First-principles data

[r²SCAN-D4//ωB97X-D3(BJ)] homogeneous gas-phase ligand exchange Hf(N(CH3)2)4 + SiH2I2 → Hf(N(CH3)2)3I + SiH2IN(CH3)2 (remark: not checked against measurements): 298 K activation enthalpy for the singlet channel measured from the separated-reactant asymptote = -19.0 kJ mol⁻¹
[ωB97M-V//ωB97X-D3(BJ)] gas-phase conversion of GeH2(NH2)2 to GeH(NH2)3 via protonolysis by NH3 with release of H2 (remark: this method missed its lab check on activation energies): 298 K activation enthalpy for the singlet channel measured from the separated-reactant asymptote = 158.0 kJ mol⁻¹
[r²SCAN-D4//ωB97X-D3(BJ)] the gas-phase oxidative addition Rh(Me-amd)(CO)2 + HF → RhH(Me-amd)F(CO)2, Me-amd: N,N'-dimethylacetamidinate (remark: the same calculation in ωB97M-V missed its lab check on activation energies): 298 K activation enthalpy for the singlet channel measured from the separated-reactant asymptote = 123.8 kJ mol⁻¹
[PW6B95-D3(BJ)//ωB97X-D3(BJ)] gas-phase reaction MoH2Cp2 + cyclo[CH2SiH2CH2SiH2] → MoH(CH2SiH2CH2SiH3)Cp2, second reactant: a molecular model of a carbosilane ring of two Si; surface modeled: a low-k organosilicate (remark: not checked against measurements): 298 K activation enthalpy for the singlet channel measured from the separated-reactant asymptote = 227.2 kJ mol⁻¹
[ωB97M-V//ωB97X-D3(BJ)] gas-phase conversion of SiH2I2 to PH2SiHI2 via protonolysis by PH3 with release of H2 (remark: this method missed its lab check on activation energies): 298 K activation enthalpy for the singlet channel measured from the separated-reactant asymptote = 229.6 kJ mol⁻¹
[CCSD(T)//ωB97X-D3(BJ)] gas-phase conversion of Sn(CH3)Cl3 to SnCl4 via protonolysis by HCl with release of CH4 (remark: the same calculation in ωB97M-V missed its lab check on activation energies; its basis overbinds saddles with such heavy atoms, so the barrier is probably too low): 298 K activation enthalpy for the singlet channel measured from the separated-reactant asymptote = 152.3 kJ mol⁻¹
[PBE0-D3(BJ)//ωB97X-D3(BJ)] the gas-phase protolysis Ta(N(CH3)2)5 + CH3OH → Ta(N(CH3)2)4(CH3O) + HN(CH3)2 (remark: the same calculation in ωB97M-V missed its lab check on activation energies): 298 K activation enthalpy for the singlet channel measured from the separated-reactant asymptote = -17.2 kJ mol⁻¹
[PBE0-D3(BJ)//ωB97X-D3(BJ)] ligand exchange between Pt(CH3)2(CO)2 and SiH3N(CH3)2 to give Pt(N(CH3)2)(CH3)(CO)2 and SiH3CH3 in the gas phase (remark: not checked against measurements): 298 K activation enthalpy for the singlet channel measured from the separated-reactant asymptote = 175.2 kJ mol⁻¹
[r²SCAN-D4//ωB97X-D3(BJ)] the gas-phase protolysis Co(CH2CHCH2)(CO)3 + CH3CH(CH3)OH → Co(CH3CH(CH3)O)(CO)3 + CH3CHCH2 (remark: the same calculation in ωB97M-V missed its lab check on activation energies): activation enthalpy at 298 K relative to the separated reactants on the triplet surface = 138.6 kJ mol⁻¹
[r²SCAN-D4//ωB97X-D3(BJ)] the gas-phase oxidative addition Pt(CH3)2(CO)2 + SiH2Cl2 → PtH(SiHCl2)(CH3)2(CO)2 (remark: the same calculation in ωB97M-V missed its lab check on activation energies): 298 K activation enthalpy for the singlet channel measured from the separated-reactant asymptote = 71.7 kJ mol⁻¹
[r²SCAN-D4//ωB97X-D3(BJ)] gas-phase conversion of B(CH3)2(OH) to B(CH3)(OH)2 via protonolysis by H2O with release of CH4 (remark: the same calculation in ωB97M-V missed its lab check on activation energies): 298 K activation enthalpy for the singlet channel measured from the separated-reactant asymptote = 104.5 kJ mol⁻¹
[r²SCAN-D4//ωB97X-D3(BJ)] gas-phase abstraction Mo((CH3)3CN)2Cl2 + H → Mo(CH3C(CH2)(CH3)N)((CH3)3CN)Cl2 + H2 (remark: the same calculation in ωB97M-V missed its lab check on activation energies): doublet TS enthalpy relative to isolated reactants (T = 298 K) = 11.3 kJ mol⁻¹
[CCSD(T)//ωB97X-D3(BJ)] the gas-phase protolysis TaBr4F + HF → TaBr3F2 + HBr (remark: the same calculation in ωB97M-V missed its lab check on activation energies; its basis overbinds saddles with such heavy atoms, so the barrier is probably too low): 298 K activation enthalpy for the singlet channel measured from the separated-reactant asymptote = -2.7 kJ mol⁻¹
[r²SCAN-D4//ωB97X-D3(BJ)] gas-phase insertion Pt(MeCp)(CH3)3 + GeH2 → Pt(GeH2CH3)(MeCp)(CH3)2 (remark: the same calculation in ωB97M-V missed its lab check on activation energies; part of the path wasn't followed, so the barrier may be higher): 298 K activation enthalpy for the singlet channel measured from the separated-reactant asymptote = -50.0 kJ mol⁻¹
[ωB97M-V//ωB97X-D3(BJ)] the gas-phase abstraction TiCpCl3 + GeH3 → TiCpCl2 + GeH3Cl (remark: this method missed its lab check on activation energies): doublet TS enthalpy relative to isolated reactants (T = 298 K) = 6.2 kJ mol⁻¹
[PBE0-D3(BJ)//ωB97X-D3(BJ)] gas-phase conversion of WO(CH3O)3Cl to WO(CH3O)4 via protonolysis by CH3OH with release of HCl (remark: the same calculation in ωB97M-V missed its lab check on activation energies; the saddle lies below the separated products): 298 K activation enthalpy for the singlet channel measured from the separated-reactant asymptote = -3.2 kJ mol⁻¹
[r²SCAN-D4//ωB97X-D3(BJ)] gas-phase ligand exchange RhCl3 + Si(CH3)3(N(CH3)2) → Rh(N(CH3)2)Cl2 + SiCl(CH3)3 (remark: not checked against measurements; a ground state's spin is unsure): activation enthalpy at 298 K relative to the separated reactants on the triplet surface = -68.2 kJ mol⁻¹
[ωB97M-V//ωB97X-D3(BJ)] gas-phase protolysis Pt(MeCp)(CH3)3 + PH3 → Pt(MeCp)(CH3)2(PH2) + CH4 (remark: this method missed its lab check on activation energies): 298 K activation enthalpy for the singlet channel measured from the separated-reactant asymptote = 169.8 kJ mol⁻¹
[r²SCAN-D4//ωB97X-D3(BJ)] the gas-phase oxidative addition PtCl2(CO)2 + H2S → PtH(SH)Cl2(CO)2 (remark: the same calculation in ωB97M-V missed its lab check on activation energies): 298 K activation enthalpy for the singlet channel measured from the separated-reactant asymptote = 140.8 kJ mol⁻¹
[ωB97M-V//ωB97X-D3(BJ)] the gas-phase oxidative addition Ir(CH2CHCH2)(CO)2 + CH4 → IrH(CH2CHCH2)(CH3)(CO)2 (remark: this method missed its lab check on activation energies): 298 K activation enthalpy for the singlet channel measured from the separated-reactant asymptote = 126.4 kJ mol⁻¹
[PW6B95-D3(BJ)//ωB97X-D3(BJ)] homogeneous gas reaction in which PtCl2(CO) oxidatively adds H2S to afford PtH(SH)Cl2(CO) (remark: the same calculation in ωB97M-V missed its lab check on activation energies; the saddle lies below the product): 298 K activation enthalpy for the singlet channel measured from the separated-reactant asymptote = -20.4 kJ mol⁻¹
[r²SCAN-D4//ωB97X-D3(BJ)] Nb(CH3O)4(HCHO) + H2O abstraction channel of the gas-phase Nb(CH3O)5 + OH reaction (remark: the same calculation in ωB97M-V missed its lab check on activation energies): doublet TS enthalpy relative to isolated reactants (T = 298 K) = -98.5 kJ mol⁻¹
[PBE0-D3(BJ)//ωB97X-D3(BJ)] gas-phase abstraction Ru(dmbd)(CO)3 + Br → Ru(CH3C(CH2)C(CH2)CH2)(CO)3 + HBr, dmbd: 2,3-dimethylbutadiene (remark: the same calculation in ωB97M-V missed its lab check on activation energies; the saddle lies below the separated products): doublet TS enthalpy relative to isolated reactants (T = 298 K) = -1.2 kJ mol⁻¹
[ωB97M-V//ωB97X-D3(BJ)] homogeneous gas reaction in which MoCl4 oxidatively adds H2S to afford MoH(SH)Cl4 (remark: this method missed its lab check on activation energies): activation enthalpy at 298 K relative to the separated reactants on the triplet surface = 241.2 kJ mol⁻¹
[PBE0-D3(BJ)//ωB97X-D3(BJ)] the gas-phase protolysis PtF6 + (CH3)3CNH2 → Pt((CH3)3CNH)F5 + HF (remark: the same calculation in ωB97M-V missed its lab check on activation energies; strong spin-orbit coupling is left out): activation enthalpy at 298 K relative to the separated reactants on the triplet surface = -78.5 kJ mol⁻¹
[r²SCAN-D4//ωB97X-D3(BJ)] gas-phase conversion of ZrCl4 to ZrBrCl3 via protonolysis by HBr with release of HCl (remark: the same calculation in ωB97M-V missed its lab check on activation energies): 298 K activation enthalpy for the singlet channel measured from the separated-reactant asymptote = 7.6 kJ mol⁻¹
[r²SCAN+rVV10//PBE0-D3(BJ)] gas-phase reaction CH2CCHCHCHCCH → CHCCHCCHCCH + H2 (remark: the same calculation in ωB97M-V missed its lab check on main-group barriers): activation enthalpy of an individual reaction step at 298 K = 342.9 kJ mol⁻¹
[PW6B95-D3(BJ)//ωB97X-D3(BJ)] gas-phase oxidative addition IrCp + H2O → IrHCp(OH) (remark: the same calculation in ωB97M-V missed its lab check on activation energies; strong spin-orbit coupling is left out): activation enthalpy at 298 K relative to the separated reactants on the triplet surface = -34.5 kJ mol⁻¹
[r²SCAN-D4//ωB97X-D3(BJ)] gas-phase insertion NbH3Cp2 + SiF2 → NbH2(SiHF2)Cp2 (remark: the same calculation in ωB97M-V missed its lab check on activation energies): 298 K activation enthalpy for the singlet channel measured from the separated-reactant asymptote = -28.6 kJ mol⁻¹
[ωB97M-V//ωB97X-D3(BJ)] the gas-phase protolysis AlH(CH3)2 + (CH3)2NNH2 → AlH(CH3N(CH3)NH)(CH3) + CH4 (remark: this method missed its lab check on activation energies): 298 K activation enthalpy for the singlet channel measured from the separated-reactant asymptote = 11.2 kJ mol⁻¹
[PW6B95-D3(BJ)//ωB97X-D3(BJ)] gas-phase conversion of Si(CH3)(OH)3 to Si(OH)4 via protonolysis by H2O with release of CH4 (remark: the same calculation in ωB97M-V missed its lab check on activation energies): 298 K activation enthalpy for the singlet channel measured from the separated-reactant asymptote = 151.0 kJ mol⁻¹
[PW6B95-D3(BJ)//ωB97X-D3(BJ)] gas-phase protolysis Ni(CH2CHCH2)Cp + CH3CH2OH → Ni(CH3CH2O)Cp + CH3CHCH2 (remark: the same calculation in ωB97M-V missed its lab check on activation energies; spin-contaminated): 298 K activation enthalpy for the singlet channel measured from the separated-reactant asymptote = 69.8 kJ mol⁻¹